Simulation summary

Compound; Symmetry; Case; experimental value; Method; Remark; Result
C40 NbSi2 (0001) surface; -; 4.4 Å slab; -; PBEsol; -; density of states within about 0.2 eV of the Fermi energy 0.563 states/eV per atom
α-Ga2O3 (0001) surface; R-3c, No. 167; 9.1 Å slab; bulk Ga2O3 (corundum, R-3c): smallest direct gap 5.32 eV; PBE+D3(BJ); -; theoretical smallest direct gap 2.632 eV
ZnNi3O4; R-3m; neutral Zn vacancy, 32-atom cell, from the pure elements; -; PBEsol; doubtful; defect formation enthalpy ΔHf 2.6 eV
Cs2YAgF6 (110) surface; Fm-3m, No. 225; 6.6 Å slab; -; r²SCAN; -; electron affinity (EA) 2.8 eV